We ran r2SCAN, for the best-conducting or the mean polarisation on antiperovskite Ni3GaC and found that its energy of the lowest plasmon for the best-conducting or the mean polarisation is 16.51 eV.
We ran a calculation of effective masses (r2SCAN on HSE06's structure, without spin-orbit coupling) on ordered Mg0.5Hg0.5O in R-3m and found that its hole mass in the lightest direction is 1.41 mₑ, its hole mass in the heaviest direction is 2.83 mₑ, its holes' distance to the next band at their edge is 0.00 eV, its electrons' least distance to the next band, among the states near their edge is 2.78 eV and its holes' least distance to the next band, among the states near their edge is 0.00 eV.